DFT results

When a defect pair of Ti replacing Al and Be replacing Al in aluminum nitride (AlN) (charge -1, spin 1/2, about Cs symmetry, nucleus: Al with 4 N at 1.85 to 1.90 Å, 3.22 Å from the atom with the most spin, mean of 2 alike) is calculated with DD-PBE0 on HSE06 geometries (remark: the sign means little, as η is near 1), the quadrupole coupling eQVzz/h of ²⁷Al is -2.33 MHz.